DFT results

trigonal FePtNi [P3m1] | EAM (force field) | bulk modulus 170 GPa
Al2InGa9N12 [Cm] | GFN1-xTB (tight binding) | bulk modulus 93 GPa